Calculated properties

With DFT-r2SCAN, we obtain for Sn₃Sr (space group P4mm) a ⟨V_Bader⟩(Sr) of 20.1 Å3 and a ⟨V_Bader⟩(Sn) of 33.4 Å3.
Calculations on CuNiSn₂Y (space group I-4m2) with DFT-r2SCAN yield a ⟨V_Bader⟩(Y) of 17.5 Å3, a ⟨V_Bader⟩(Ni) of 16.5 Å3, a ⟨V_Bader⟩(Cu) of 15.9 Å3 and a ⟨V_Bader⟩(Sn) of 24.9 Å3.
With DFT-r2SCAN, we obtain for BaIn₄ (space group I4/mmm) a ⟨V_Bader⟩(Ba) of 30.4 Å3 and a ⟨V_Bader⟩(In) of 30.3 Å3.
Calculations on KPSe₄Sr (space group P2₁/m) with r2SCAN+rVV10 yield a ⟨V_Bader⟩(K) of 22.2 Å3, a ⟨V_Bader⟩(Sr) of 19.5 Å3, a ⟨V_Bader⟩(P) of 14.5 Å3 and a ⟨V_Bader⟩(Se) of 36.9 Å3.